Computed values

cubic In$_2$O$_3$, substitutional fluorine impurity at the oxygen site (FO); r²SCAN with HSE06 band edges (remark: further charges may be stable; Its formation energy is below zero at every Fermi level, so either the crystal takes up this defect in bulk, or a competing phase that would limit it isn't listed); (1+/0) CTL above the VBM 2.57 eV
Li$_2$NiRhO$_4$ (space group P2/m); HSE; theoretical VBM–CBM gap 0.26 eV